DFT results

Task: estimate the r2SCAN+SOC result for the (001) face of δ-HfN (9.1 Å thick film).
Answer: work function φ 2.2 eV
Measurements on HfN (Fm-3m) find a work function of 3.7 eV.

Task: estimate the DFT-r2SCAN result for kalsilite (KAlSiO$_4$) (P6$_3$, No. 173).
Answer: theoretical maximum gap around the Fermi energy 5.183 eV and theoretical ε(lowest unoccupied) − ε(highest occupied) 5.183 eV

Q: What does DFT-PBEsol give for Se substituting for Te (site 4 of 5) in Cd2Mn3Te5 (Cm) (1 in 15) (remark: not the ground state)?
A: The net magnetic moment of the simulation cell (spin only) is 44.95 μ_B and the max. atomic spin moment m$_s$ is 4.303 μ_B.

Task: estimate the DFT-PBEsol result for TaNbP2 (Pc).
Answer: ΔE$_f$ -1.1 eV atom⁻¹